DFT results

Task: estimate the DFT-HSE06 result for Al2Ge3As4 (space group P-3m1).
Answer: net moment 0.0 μB per atom

Task: estimate the DFT-r2SCAN result for thorium sesquisulfide (space group Pnma) (remark: the magnetic order is undecided).
Answer: net moment 0.1 μB per atom

Task: estimate the r²SCAN+rVV10 result for Sc$_3$Sb$_2$S (space group P$\bar{3}$m1).
Answer: net moment 0.0 μB per atom

Task: estimate the DFT-HSE06 result for CsScIBr$_3$ (space group P2$_1$/c).
Answer: net moment 0.0 μB per atom

Task: estimate the r²SCAN+U result for Mo$_2$O$_3$(PO$_4$)$_2$ (space group Cm).
Answer: net moment 0.0 μB per atom

Task: estimate the DFT-r2SCAN result for Sc$_2$BC$_2$ (space group I4/mmm).
Answer: net moment 0.0 μB per atom

Q: What does DFT-r2SCAN give for Pd5Cu2In2 (space group P42/mnm)?
A: The net moment is 0.0 μB per atom.

Task: estimate the DFT-PBEsol result for HfTi$_2$Mo (space group F$\bar{4}$3m) (remark: the magnetic order is undecided).
Answer: net moment 0.3 μB per atom

Task: estimate the r²SCAN+U result for GaV$_3$O$_6$F$_2$ (space group Pmm2) (remark: the magnetic order is undecided).
Answer: net moment 0.3 μB per atom

Q: What does DFT-r2SCAN give for CsInP (space group C2/m)?
A: The net moment is 0.0 μB per atom.

Task: estimate the r²SCAN+U result for lithium vanadium oxyfluoride (space group P$\bar{3}$m1) (remark: the magnetic order is undecided).
Answer: net moment 0.0 μB per atom

Task: estimate the DFT-r2SCAN result for BaIr2B2 (space group Fddd).
Answer: net moment 0.0 μB per atom

Q: What does r²SCAN+rVV10 give for W4Se5S3 (space group R3m)?
A: The net moment is 0.0 μB per atom.

Task: estimate the DFT-HSE06 result for KGa$_3$Al$_2$SnP$_6$ (space group P6$_3$mc).
Answer: net moment 0.0 μB per atom

Q: What does r²SCAN+rVV10 give for Tl2Zn3S4 (space group Ibam)?
A: The net moment is 0.0 μB per atom.

Task: estimate the r²SCANh result for ZnMo3Te4 (space group P1).
Answer: net moment 0.0 μB per atom

Task: estimate the r²SCAN+U+rVV10 result for Mg$_3$NiO$_4$ (space group Pm$\bar{3}$m).
Answer: net moment 0.0 μB per atom

Q: What does DFT-r2SCAN give for Sr$_3$PbO$_4$ (space group Pm$\bar{3}$m)?
A: The net moment is 0.0 μB per atom.

Q: What does DFT-PBEsol give for Zr$_2$OsPtSb$_2$ (space group P$\bar{4}$m2)?
A: The net moment is 0.0 μB per atom.

Task: estimate the DFT-r2SCAN result for Li$_3$O$_2$ (space group P6$_3$/mmc).
Answer: net moment 0.0 μB per atom

Task: estimate the DFT-r2SCAN result for LuTaB$_4$ (space group P6/mmm).
Answer: net moment 0.0 μB per atom

Task: estimate the DFT-r2SCAN result for K$_3$Sb$_7$O$_9$S$_3$ (space group P6$_3$).
Answer: net moment 0.0 μB per atom

Q: What does DFT-r2SCAN give for Fe$_5$Co$_2$ (space group R$\bar{3}$m)?
A: The net moment is 2.5 μB per atom.

Q: What does revTPSS give for thorium nitride bromide (space group P4/nmm)?
A: The net moment is 0.0 μB per atom.

Task: estimate the DFT-r2SCAN result for ordered SnSe$_{0.5}$S$_{0.5}$ (space group Pmn2$_1$).
Answer: net moment 0.0 μB per atom

Q: What does DFT-r2SCAN give for ordered Hf$_{0.5}$Zr$_{0.5}$O (space group P321)?
A: The net moment is 0.0 μB per atom.

Task: estimate the DFT-r2SCAN result for SrNiH$_3$ (space group P6$_3$/mmc) (remark: the magnetic order is undecided).
Answer: net moment 0.0 μB per atom

Q: What does r²SCAN+U give for LiFe$_2$CrV$_2$O$_8$ (space group C222$_1$)?
A: The net moment is 0.2 μB per atom.

Q: What does r²SCAN+U give for CuPd$_3$O$_4$ (space group Pnnm)?
A: The net moment is 0.0 μB per atom.

Q: What does DFT-r2SCAN give for ZnMnSnN3 (space group C222)?
A: The net moment is 0.0 μB per atom.

Task: estimate the r²SCAN+rVV10 result for InPSe2S2 (space group C2, no. 5).
Answer: net moment 0.0 μB per atom

Q: What does r²SCAN+rVV10 give for AgZnInF$_6$ (space group R3)?
A: The net moment is 0.0 μB per atom.